Computed values

At the r²SCAN level, Mn2Ge (I4/mmm) shows a states at the Fermi level per eV per atom of its element (Mn 3d) of 0.56, a states at the Fermi level per eV per atom of its element (Ge 4s) of 0.009 and a states at the Fermi level per eV per atom of its element (Ge 4p) of 0.29.
At the r2SCAN+rVV10 level, Ba5Ge2Br2 (Cmce) shows an energy above hull of 46 meV/atom, a cohesive energy of 3.73 eV/atom and a density of 4.68 g/cm³.
At the r2SCAN+U level, ordered Ba0.2Sr0.8MoO3 (P4/mmm) shows a states at the Fermi level per eV per atom of its element (Ba 5d) of 0.036, a states at the Fermi level per eV per atom of its element (Sr 4d) of 0.013, a states at the Fermi level per eV per atom of its element (Mo 4d) of 0.38 and a states at the Fermi level per eV per atom of its element (O 2p) of 0.064.
At the r2SCAN+U level, Nd2Mo2O7 (I4_1/a) shows an effective density of valence states at 300 K of 1.8e+20 per cm³, a distance to the next valence band of its spin of 0.03 eV and a distance to the valence top of the other spin of 2.08 eV.
According to r²SCAN, Y2ScMg (P4/mmm) has a colour CIELAB (L*) of 76, a colour CIELAB (a*) of -2, a colour CIELAB (b*) of -2 and a colour CIELAB (C*) of 3.
At the r²SCAN level, Sr3Ca3Ga4 (Amm2) shows a volume of 31.7 Å³ per atom.
At the r²SCAN level, Sr2Rh4PdSb3 (P-4m2) (remark: metallic, and in good metals electrons carry most of the heat) shows a bulk over shear modulus of 3.69, a longitudinal sound speed of 4.24 km/s, a transverse sound speed of 1.89 km/s, a mean sound speed of 2.13 km/s, a Debye temperature of 229 K and a minimum lattice thermal conductivity of 0.58 W/(m K).
At the r²SCAN level, Y5PtAg4 (P4/mmm) shows a nearest neighbours (Y–Pt) of 3.03 Å and a nearest neighbours (Y–Ag) of 3.12 Å.
According to r²SCAN, CoSc2IO8 (Cmmm) has an energy above hull of 24 meV/atom, a cohesive energy of 5.02 eV/atom, a density of 4.90 g/cm³ and a formation energy with spin-orbit coupling of -1.950 eV/atom.
At the r²SCAN level, MgGa2Al (Pnma) shows a mean Bader basin volume (Mg) of 6.9 Å³, a mean Bader basin volume (Ga) of 24.8 Å³ and a mean Bader basin volume (Al) of 15.6 Å³.
According to r²SCAN, ZrCoGe3 (Cmmm) has a mean Bader charge (Zr) of 1.59 e, a mean Bader charge (Co) of -0.64 e and a mean Bader charge (Ge) of -0.32 e.
At the r²SCAN level, Ca4Cu4Si3 (Cmcm) shows a plasma frequency of 2.65 eV, a rms Fermi velocity of 4.10 ×10⁵ m/s, a resistivity times mean free path of 32.2 ×10⁻¹⁶ Ω m², a lowest plasma frequency of 1.76 eV, a highest plasma frequency of 3.59 eV and a resistivity times mean free path along best axis of 20.1 ×10⁻¹⁶ Ω m².